First-principles data

| Compound | Method | Remark | Energy required to form a W vacancy [eV] | Energy required to form a W self-interstitial [eV] |
|---|---|---|---|---|
| W self-diffusion along the Σ3 (112)[1-10] symmetric tilt grain boundary in bcc W | PBEsol | the same calculation in r2SCAN missed its lab check | 3.08 | 7.46 |